Computed values

EAM (force field) predicts that TaNi₇ (Fm3̄m) (+1.5% [110] uniaxial strain) has a strain energy E_s of 1.850 meV per atom and a uniaxial stress (tension positive) of 3.345 GPa.